Calculated properties

* tetragonal InBN2 (P-4m2): DFT-LDA (remark: doubtful: the cell and its end members may not have kept one structure) BN–InN mixing energy (F-43m endmembers as reference) 587.5 meV atom⁻¹
* InB3N4 (P-43m): DFT-LDA BN–InN mixing energy (F-43m endmembers as reference) 699.9 meV atom⁻¹